Computed values

We ran r2SCAN+rVV10 with HSE06 band edges on a Br substitutional on Se in K4GeSe4 (P-43n) (24i site at (0.1, 0.35, 0.61), under the growth conditions most favorable for the defect) and found that its formation energy with Fermi level at valence band top (charge +1) is -0.27 eV, its formation energy with Fermi level at valence band top (charge 0) is 1.35 eV and its formation energy with Fermi level at valence band top (charge -1) is 3.58 eV. We ran r²SCAN on a random alloy of Bi2O2Te0.875Se0.125 (I4/mmm) and found that its energy of formation is -0.96 eV/atom. We ran r2SCAN with HSE06 band edges on Co on Al's site in CaAlSiO4F (C2/c) (remark: further charges may be stable) and found that its unpaired electrons (charge +1) is 1, its unpaired electrons (charge 0) is 0.00, its unpaired electrons (charge -1) is 3 and its unpaired electrons (charge -2) is 2. We ran r²SCAN on a neutral missing Si atom in HfNiSi (Pnma) (under silicon-rich conditions) and found that its defect formation energy is 3.66 eV. When an Al substitutional on Mg in ordered Mg0.4Cd0.6Se (I-4m2) is calculated with r2SCAN+rVV10 with HSE06 band edges, the transition level above valence band (+1/0) is 2.22 eV and the transition level below conduction band (+1/0) is 0.03 eV. When Sc2Pd2In(100) (P4/mbm) (terminated by half a plane of In over Pd) is calculated with r²SCAN, the surface energy is 1.46 J/m2. When a N substitutional on Se in pyrite-type RuSe2 is calculated with r2SCAN with HSE06 band edges (remark: further charges may be stable), the zero phonon line (hole capture at charge -1) is 0.98 eV, the relaxation energy (hole capture at charge -1) is 0.28 eV, the mean phonon energy (hole capture at charge -1) is 19 meV, the lower bound on the Huang Rhys factor (hole capture at charge -1) is 14.8, the classical barrier to nonradiative capture (hole capture at charge -1) is 0.44 eV and the emission peak if radiative (hole capture at charge -1) is 0.70 eV. We ran r²SCAN on Pr3Tl5(110) (Cmcm) (terminated by Tl over Tl and 2 Pr) and found that its work function is 3.50 eV. When Rb2KNiF6(101) (I4/mmm) (terminated by half a plane of K over Rb, from the bulk band edges) is calculated with r2SCAN+U, the electron affinity is 3.61 eV. When N on O's site in YOF (Pnma) (in the growth that favours it most) is calculated with r2SCAN with HSE06 band edges, the formation energy with Fermi level at valence band top (charge +3) is -2.91 eV, the formation energy with Fermi level at valence band top (charge +2) is -1.52 eV, the formation energy with Fermi level at valence band top (charge 0) is 2.42 eV and the formation energy with Fermi level at valence band top (charge -1) is 4.80 eV. When a Mn substitutional on Li in LiCuO (I4/mmm) (at the allowed chemical potentials that minimize its formation energy) is calculated with r2SCAN with HSE06 band edges, the formation energy with Fermi level in mid gap is 3.14 eV. When a N substitutional on S in ZnInPS (R3m) is calculated with HSE06, the transition level above valence band (0/-1) is 0.05 eV and the transition level below conduction band (0/-1) is 1.64 eV. When a chemically disordered alloy of Hf0.5Sc0.5Ge2 (Cmcm) is calculated with r²SCAN, the energy of formation is -0.54 eV/atom. When an O substitutional on P in Sr3P4 (Fdd2) (16b position, fractional coordinates 0.09, 0.17, 0.99, optimal growth conditions for forming the defect) is calculated with r2SCAN+rVV10 with HSE06 band edges (remark: further charges may be stable), the formation energy with Fermi level at valence band top (charge +1) is 1.20 eV and the formation energy with Fermi level at valence band top (charge -1) is 2.61 eV. When H in an interstitial position in ordered W0.5Mo0.5Se2 (P-6m2) (at the allowed chemical potentials that minimize its formation energy) is calculated with r2SCAN+rVV10 with HSE06 band edges (remark: further charges may be stable), the formation energy with Fermi level at valence band top (charge +1) is 0.89 eV. When SrIr(010) (Cmcm) (terminated by Sr over Ir) is calculated with r²SCAN, the surface energy is 0.52 J/m2. We ran HSE06 on La2SnO5(100) (Pnma) (terminated by 2 O over LaSnO, from the bulk band edges) and found that its electron affinity is 1.48 eV. We ran r²SCAN on the (001) surface of Ba2Cu(OH)6 (P21/c) (ending in O over 2 H, Cu, half a plane of H and O and, on the other side, ending in half a plane of H over O) and found that its mean surface energy is 0.52 J/m², its empty surface states below conduction bottom is 0.82 eV and its mean tensile surface stress averaged over directions is 0.1 N/m. When O on As's site next to a vacancy of As in zinc-blende GaAs (F-43m) is calculated with HSE06 (remark: O_As–v_As(-2) can rearrange into a lower defect; the host may rearrange around O_As–v_As(-2); O_As–v_As can rearrange into a lower defect), the net spin moment (charge -2) is 0 μB. We ran r²SCAN on a chemically disordered alloy of In1.5Sc4.5WO12 (R-3) and found that its mixing energy is 12.1 meV/atom, its interaction parameter is 0.205 eV per shared site, its density is 5.66 g/cm³ and its volume above Vegard's law is 0.1 %. We ran r2SCAN+rVV10 on the (001) surface of CHKN2 (P212121) (ending in H over CNH, from the bulk band edges) and found that its ionization energy is 4.98 eV. We ran r²SCAN on YFe2Ge2(101) (I4/mmm) (terminated by Y over Fe) and found that its work function is 2.64 eV. When Ba3Sr4O7(011) (Immm) (terminated by half a plane of Ba over O, Ba, O and Sr) is calculated with r²SCAN, the outer atoms move out from slab middle (Ba) is 0.03 Å. When a Zr substitutional on Y in YAgTe2 (P-421m) is calculated with r2SCAN+rVV10 with HSE06 band edges, the unpaired electrons (charge +1) is 0.00, the unpaired electrons (charge 0) is 1 and the unpaired electrons (charge -1) is 2.